{"compound": "Cd2AuGaSe4 (cadmium gold gallium selenide)", "space_group": "I-42m", "method": "PET-MAD-S 1.6 (machine-learned potential)", "lowest optical phonon at the zone centre (negative if imaginary) [cm⁻¹]": -34.54}
{"compound": "ScAgNiGa intermetallic", "space_group": "P6_3mc", "method": "HSE06", "theoretical band gap [eV]": 0.00}